Simulation summary

hybrid DFT (HSE06) predicts that Sc$_{2}$AlN$_{3}$ (space group I4/mmm, tetragonal) (biaxially strained by +2% in the (001) plane) has a lattice constant a of 3.173 Å, a lattice constant c of 12.82 Å, a density of 4.088 g/cm³, a mean distance to the nearest neighbour of 2.056 Å, a shortest distance from Sc to its first shell of neighbours of 2.082 Å and a longest distance from Sc to its first shell of neighbours of 2.298 Å.
DFT (PBEsol) gives MgCN$_{2}$ (space group R$\bar{3}$m, rhombohedral) (biaxially strained by +1% in the (11$\bar{2}$0) plane) a volume of 11.0 Å³ per atom.